Calculated properties

formula & space group & method & conduction-band effective mass [m₀] \\
\hline
SrAgSeF & P4/nmm, #129 & r2SCAN & 0.32 \\
rhombohedral BiFeO3 & R3c & r²SCAN+U & 5.00 \\
C9H12N4O3 & P-1, #2 & r²SCAN+rVV10 & 14.00 \\
BaSn3Te4 & Cmmm, #65 & r²SCAN+rVV10 & 0.16 \\
CsKHgF6 & P3m1, #156 & r2SCAN & 12.00 \\
GaSiS3 & P-31m, #162 & r²SCAN+rVV10 & 0.64 \\
Sr2ZnMnO2S2 & P3m1, #156 & r2SCAN & 0.32 \\
AgMnPaS4 & Imma & r2SCAN & 3.70 \\
TlSc2IO8 & Cmmm & r2SCAN & 0.37 \\
Na2Mn3Br8 & R-3m, #166 & r²SCAN+U+rVV10 & 2.10 \\
CuMgO2 & I4_1/amd, #141 & r2SCAN & 1.60 \\
Cs3AgS2 & R-3c, #167 & r²SCAN+rVV10 & 0.46 \\
RbLiHgBr4 & P2_1/m, #11 & r²SCAN+rVV10 & 0.58 \\
Sr3CeTh2N6 & C2/m, #12 & r2SCAN & 3.40 \\
LiAgPa2S6 & R3, #146 & r2SCAN & 5.50 \\
CaZn(TeO3)2 & C2/c, #15 & r²SCAN+rVV10 & 2.80 \\
NpSbBr6 & C2 & r²SCAN+rVV10 & 48.00 \\
KTl(SeH)2 & I4/m, #87 & r2SCAN & 0.28 \\
NpI2Cl3 & Imm2 & r²SCAN+rVV10 & 10.00 \\
Cs3Li2PbF9 & P-3m1, #164 & r2SCAN & 1.60 \\
Pb6SeS5 & C2/m & r²SCAN+rVV10 & 0.19 \\
AgBiZrS4 & Imma & r2SCAN & 0.51 \\
Cs3Rb2NaCl6 & C2/m, #12 & r²SCAN+rVV10 & 0.44 \\
MgS2O6·6H2O & P-1, #2 & r²SCAN+rVV10 & 1.10 \\